Simulation summary

According to mBEEF, tetragonal Ga7N5P2 (space group #119) (+2% uniaxial strain along [001]) has a theoretical Eg of 0.00 eV.

At the optB88-vdW level, tetragonal MnFeCo3Pt3 (space group #99) shows a theoretical Eg of 0.00 eV.

As measured, unstrained Ag2SnSe3 (phase not stated) has a band gap of 0.81 eV (293 K, photoelectric measurements). At the PBE0 level, Ag2SnSe3 (space group Cmc21) (-1.5% biaxial strain in the (001) plane) shows a theoretical Eg of 1.34 eV.

According to r2SCANh, trigonal MgAl2SnO6 (space group #164) has a theoretical Eg of 1.55 eV.

According to HSE, orthorhombic In4AlN2Sb3 (space group #44) has a theoretical Eg of 0.00 eV.

At the HSE level, tetragonal Mn2AgSnSe4 (space group #121) shows a theoretical Eg of 0.00 eV.

Experimentally, unstrained SrSnO3 (perovskite, Pnma) has an optical gap of 4.06 eV. According to HSE, tetragonal SrSnO3 (space group I4/mcm) (-1.2% uniaxial strain along [110]) has a theoretical Eg of 3.62 eV.

At the r²SCAN level, tetragonal MgHfN2 (space group #141) shows a theoretical Eg of 1.25 eV.